1. rutile CrO2 (P42/mnm): RPBE a 4.486 Å, cell length c 2.943 Å [experiment: a = 4.41, c = 2.91 Å (tetragonal)]